Crystal & Space group & Functional & Result \\
\hline
ZnAlSbTe & Pca2$_1$ & r2SCAN & volume 29.0 Å³ per atom \\
BeInGaSe$_4$ & I$\bar{4}$ & r2SCAN & shear modulus 27 GPa; Young's modulus 68 GPa \\
CaSnF$_4$ & P4/mmm & HSE06 & calculated least direct gap 5.10 eV; calculated band gap with spin-orbit coupling 4.49 eV; density 4.29 g/cm³; energy above competing phases 82 meV/atom \\
LiHgVO$_4$ & Cmcm & HSE06 & calculated band gap 3.09 eV \\